Computed values

Within GGA-PBEsol, Ag2Au3Pd2Si3 (P2/m) is found to have a mean distance from the Ag site to its 10 nearest neighbours of 2.833 Å.